DFT results

quartz (O$_{2}$Si) [P3$_{2}$21], $\mathrm{V_{O}}$–$\mathrm{Hf_{Si}}$ complex, net spin 1 μB at charge +1 and 0 μB at charge 0 by DD-r2SCAN (remark: one charge is never the lowest (negative U)) -> mass-weighted displacement ΔQ between charge states +1 and 0 2.72 amu^½ Å, maximum atomic displacement between charge states +1 and 0 0.32 Å
gaseous PtOF⁻, triplet, anion of: fluorooxoplatinum by ωB97X-D3(BJ) -> distance between the platinum and oxygen atoms 1.761 Å, distance between the platinum and fluorine atoms 1.954 Å, F–Pt–O angle 180 °